DFT results

The (110) surface of Zr2InAl (space group Pmmm) (10.0 Å film) was studied in HSE03, where its computed band gap equals 0.0 eV.